Computed values

formula & space group & system & functional & result \\
\hline
alpha-quartz germanium(IV) oxide & P3121, no. 152 & -2% uniaxial strain along [0001] & GGA-PBEsol & electron band mass 0.40 m_e \\
Be1 Cu2 Se3 Si1 Te1 & P1, no. 1 & - & BEEF-vdW & hole effective mass (harmonic mean over directions) 0.291 m_e \\